DFT results

Compound & Symmetry & System & Method & Mean nearest-neighbour (NN) spacing [Å] & Slab thickness d between the centres of the outermost atoms [Å] & Shortest interatomic contact [Å] \\
\hline
orthorhombic intermetallic LaYNiCu (010) surface & Amm2, no. 38 & 3.8 Å film & DFT-r2SCAN & 2.673 & 3.010 & 2.590 \\